Simulation summary

Task: estimate the hybrid DFT (HSE06) result for Zr2Ru12Si7 (P-6, No. 174).
Answer: average DOS within approximately ±0.4 eV of the Fermi level 0.591 states/eV per atom

Task: estimate the r2SCAN+D3(BJ)-ATM result for a substitutional Ir impurity at the Zn site in wurtzite-stannite copper zinc germanium sulfide (1 of 4 replaced).
Answer: substitution energy 3.15 eV

Q: What does r2SCAN+rVV10 give for BaPdIn (C2/m, No. 12)?
A: The calculated bandgap energy is 0.00 eV.

Q: What does DFT-PBEsol give for a neutral La-on-Hf antisite in LaHfRh2 (P4/mmm, No. 123) (32 atoms per supercell, pure elements as reference)?
A: The formation enthalpy is 1.23 eV.

Q: What does DFT-PBEsol give for the (100) surface of Ca2Au2Cu (Immm) (8.4 Å film)?
A: The WF is 3.34 eV.

Task: estimate the DFT (r2SCAN) result for a (10-10) slab of In3SbTe2 (IST) (P-3m1, No. 164) (11.2 Å thick film).
Answer: mean NN distance 2.951 Å, film thickness t from the outermost nuclear positions 10.27 Å and shortest interatomic contact 2.889 Å

Q: What does DFT (LDA) give for a (11-20) slab of Ca4Ag2InGa (R-3m, No. 166) (10.4 Å thick film)?
A: The average DOS within approximately ±0.2 eV of the Fermi level is 0.758 states/eV per atom.

Q: What does PET-OMat-S+D3(BJ) (machine-learned potential) give for GaAlSeS (P3m1, No. 156)?
A: The V/N is 22.8 Å³/atom.

Task: estimate the SevenNet-0 (machine-learned potential) result for a (11-20) slab of YScAsTe (R3m, No. 160) (8.0 Å thick film).
Answer: surface energy γ 0.74 J m-2

Task: estimate the SevenNet-0 (machine-learned potential) result for Na2ThAg2Se4 (C2/m, No. 12).
Answer: arithmetic mean of the Voigt and Reuss shear moduli 6.92 GPa, aggregate Young's modulus Y (VRH) 19.06 GPa, ν_H 0.376, v_L (polycrystal) 2.454 km/s, transverse acoustic velocity v_T in polycrystalline form 1.093 km/s and elastic Debye temperature θ_D 124.3 K

Q: What does DFT (r2SCAN) give for PtAgBi2 (P-3m1, No. 164)?
A: The unit-cell edge length a is 4.453 Å, the c-axis length is 5.714 Å, the mass per unit volume is 12.20 g/cm³, the mean NN distance is 2.852 Å and the shortest interatomic contact is 2.850 Å.

Task: estimate the hybrid DFT (HSE06) result for AlB5N6 (C2, No. 5).
Answer: V/N 6.5 Å³/atom

Task: estimate the vdW-DF-C09 result for Ca2HfIr3 (P63/mmc, No. 194).
Answer: calculated bandgap energy 0.00 eV

Task: estimate the N12 result for a neutral F vacancy in RbLiSnF6 (P312) (27-atom cell, from the pure elements) (remark: doubtful: it includes the strain energy of another functional's geometry).
Answer: formation enthalpy 4.76 eV

Task: estimate the DFT (r2SCAN) result for a (100) slab of NbCrTe5 (P21/m, No. 11) (8.8 Å thick film).
Answer: calculated bandgap energy 0.00 eV

Task: estimate the DFT (r2SCAN) result for Sr2CoOsO6 (I4/m).
Answer: average DOS within approximately ±0.2 eV of the Fermi level 0.686 states/eV per atom, spin polarization near E_F 24.72 % and maximum local spin moment 2.789 μ_B

Q: What does DFT (r2SCAN) give for BeMg2TeSeS (Cm, No. 8)?
A: The electron effective mass m* is 0.43 m0.

Task: estimate the r2SCAN+D3(BJ) result for a substitutional Te impurity at the I site (site 2 of 2) in a sheet of Bi2SSeI2 (1 of 12 replaced) (remark: doubtful).
Answer: ionization potential 6.31 eV

Task: estimate the HSE03 result for a (110) slab of TiCu2Ga (Fm-3m, No. 225) (4.2 Å thick film).
Answer: WF 4.22 eV

Task: estimate the DFT (r2SCAN) result for SnSi2Ge3 (P21, No. 4).
Answer: unit-cell edge length a 4.030 Å, lattice parameter b 6.651 Å and c-axis length 10.73 Å

Task: estimate the DFT (r2SCAN) result for a substitutional S impurity at the Se site in Y8BiTe4Se3 (R-3m, No. 166) (1 of 6 replaced).
Answer: unit-cell edge length a 8.497 Å, c-axis length 21.12 Å, mean dopant–neighbour distance over the 6 closest atoms 2.705 Å and relative change in mean atomic volume -0.526 %

Q: What does DFT (r2SCAN) give for a (100) slab of Mg5In (Amm2, No. 38) (6.5 Å thick film)?
A: The mean NN distance is 3.023 Å, the film thickness t from the outermost nuclear positions is 4.885 Å and the shortest interatomic contact is 2.973 Å.

Task: estimate the DFT-PBEsol result for Rb2H2Te (C2/c).
Answer: elastic Debye temperature θ_D 122.0 K

Task: estimate the DFT (r2SCAN) result for Sr2Sb (I4/mmm, No. 139).
Answer: unit-cell edge length a 5.035 Å, c-axis length 17.82 Å, mass per unit volume 4.368 g/cm³, mean NN distance 3.384 Å and shortest interatomic contact 3.338 Å
In experiments on Sr2Sb (I4/mmm), a = 5, c = 17.41 Å (X-ray diffraction).